Calculated properties

Crystal	Space group	Case	Method	Remark	Net moment [μB per atom]	observed
magnetite (ferroferric oxide)	Fd$\bar{3}$m	+1.5% shear strain between [110] and [001]	r2SCAN meta-GGA	-	0.57	unstrained Fe3O4 (spinel, Fd-3m): saturation moment per atom 0.607 μB
CdNiPt$_4$	P4/mmm	-	MS-B86bl	doubtful	0.28	-
Co$_3$Mo	I4/mmm	-	PBEsol+SOC	-	0.40	-
MnScCsCl$_6$	P312	on the lattice of CsScMnBr6	MS1	-	0.56	-
Pt$_2$Co	I4/mmm	+2% biaxial strain in the (001) plane	WC	-	0.88	-
Sc4Ti2N	I4/mmm	-	WC	-	0.63	-
CsNpCuS3	Cmcm	-	DFT (PBEsol)	-	0.50	-
AlPdPtPr	P6$_3$mc	on the lattice of PrPtPdIn	DFT (PBEsol)	-	0.55	-
MnPt	P4/mmm	+2.25% uniaxial strain along [100], other dimensions held	HSE06 hybrid DFT	-	0.00	-
Ni$_2$Pt$_2$Pd$_3$Mn$_3$	P4mm	-	r2SCAN meta-GGA	-	1.51	-
U2RuGa8	P4/mmm	+2.4% uniaxial strain along [001]	HSE06 hybrid DFT	not the ground state; doubtful	0.50	-
Pr2Fe2O3Se2	I4/mmm	-	HISS	-	1.33	-
Ru$_2$Co$_3$	P4/mmm	-	PBEsol+SOC	-	0.72	-
InNi$_3$	Pm$\bar{3}$m	+3% shear strain between [001] and [110]	OFR2	-	0.19	-
NiVSc$_2$O$_6$	P2$_1$/c	-	HSE06 hybrid DFT	-	0.30	-
Ru$_2$V$_2$Ti$_2$ScZr	P$\bar{4}$m2	-	HSE06 hybrid DFT	-	0.00	-
NiCo$_3$	P$\bar{6}$m2	+0.5% biaxial strain in the (0001) plane	r2SCAN-L	-	1.43	-
C$_{10}$H$_8$Cl$_2$CuI$_2$N$_2$	P$\bar{1}$	-	r2SCAN-L	-	0.04	-
Hf$_2$TiWCrN$_5$	Imm2	-	r2SCAN meta-GGA	-	0.19	-
Co2PtNiN	P4/mmm	at 10 GPa	WC	-	0.76	-
Th3P4-type U$_3$Sb$_4$	-	+2.4% biaxial strain in the (111) plane	PBEsol+SOC	-	0.74	unstrained U3Sb4 (Th3P4 type, I-43d): saturation moment per atom 0.686 μB
MnLa$_2$KO$_5$	Immm	spins 120° spiral	HSE06 hybrid DFT	-	0.00	-
CrCu$_2$Li$_2$Te$_4$	C2/m	-	r2SCAN meta-GGA	-	0.31	-
Mn$_6$BGe$_2$	P$\bar{6}$2m	+1.5% uniaxial strain along [11-20], other dimensions held	r2SCAN meta-GGA	-	2.11	-
D019 WCo3	P63/mmc	-	AM05	-	0.21	-
NiLaO$_6$Cl	P312	-	PBEsol+SOC	not the ground state	0.22	-
Au$_2$NpGe$_2$	I4/mmm	-	DFT-LDA	not the ground state	0.81	-
Mo6Co7	R-3m	+2.4% uniaxial strain along [0001], other dimensions held	r2SCAN meta-GGA	-	0.94	-
Ni$_7$Ta	I4/mmm	on the lattice of TaPd7	DFT (PBEsol)	doubtful	0.16	-
PtCoMg$_4$Ba$_2$	Amm2	Amm2 order with 67% unlike pairs	HSE06 hybrid DFT	-	0.21	-
ZnPtCoTi	F$\bar{4}$3m	-	DFT-LDA	not the ground state	0.15	-
TiHfFeLiO$_6$	R3	-	r2SCAN+rVV10	-	0.50	-